Calculated properties

We ran DFT (PBEsol) on GaAgY$_{2}$ (P4/mmm, No. 123) and found that its mean density of states in a window of roughly ±0.2 eV centred on E$_{F}$ is 0.662 states/eV per atom, its mean Fermi speed is 3.438 10⁵ m/s, its G$_{Hill}$ is 34.41 GPa, its VRH-averaged elastic modulus E is 89.26 GPa, its second-order elastic constant C$_{11}$ is 103.6 GPa and its second-order elastic constant C$_{12}$ is 51.07 GPa.
We ran GFN1-xTB (tight binding) on a two-dimensional crystal of NbSe$_{2}$ (ε$_{biax}$ = +2.4% in plane) and found that its min. optical phonon freq. at Γ (imag. as negative) is 106.0 1/cm.
When TaN (P6$_{3}$/mmc, No. 194) (-3% (0001) biaxial strain) is calculated with PET-OMat-S (machine-learned potential), the min. optical phonon freq. at Γ (imag. as negative) is 126.0 1/cm.
When AlGa$_{6}$N$_{7}$ (C2/m, No. 12) (+1% (100) biaxial strain) is calculated with DFT (PBE), the unit cell dimension a is 9.422 angstrom, the unit cell dimension b is 4.282 angstrom, the c lattice constant is 6.776 angstrom, the calculated density is 6.677 g/cc, the mean nearest-neighbour distance is 2.092 angstrom and the shortest Ga nearest-neighbour distance is 2.095 angstrom.